When Cu2SrAs4 in #139 is calculated with HSEsol, the net spin moment is 0.00 μB/atom.

We ran r2SCAN+rVV10 on RbTl2SbF6 in P1 and found that its mean atomic volume is 19.9 A^3/atom.

When NiK2Br6 in #14 is calculated with HSE06 hybrid DFT, the calculated minimum direct band gap is 2.53 eV.

We ran r2SCAN+rVV10 on TlRbCl4 in #88 and found that its mean atomic volume is 31.8 A^3/atom.

We ran r2SCAN meta-GGA on rhombohedral sodium hexafluoroarsenate(V) and found that its mean atomic volume is 13.6 A^3/atom.

We ran r2SCAN+U on VFe3Co2O8 in #12 and found that its volumetric mass density is 5.20 g/cc and its energy above the lowest-energy combination of other phases is 5 meV/atom.

We ran PBEsol+DMFT at 600 K on RuMnBr5 in #12 (double counting: following, kelvin: 600) and found that its magnetic-ion contribution to the states at the poorer edge of that gap is 76 %.

We ran r2SCAN+rVV10 on HoTeF in #164 (remark: 4f moments left out) and found that its net spin moment is 0.00 μB/atom.

We ran r2SCAN meta-GGA on PbHgMoO5 in P-1 and found that its mean atomic volume is 16.9 A^3/atom.

We ran r2SCAN+rVV10 on HgBi2Se4 in #12 and found that its volumetric mass density is 7.08 g/cc and its E_coh is 2.72 eV atom⁻¹.

We ran r2SCAN+rVV10 on ordered MgSe0.5S0.5 in #166 and found that its net spin moment is 0.00 μB/atom.

When Li3Lu4AuO8 in Pm is calculated with HSE06 hybrid DFT, the calculated minimum direct band gap is 4.37 eV and the volumetric mass density is 8.67 g/cc.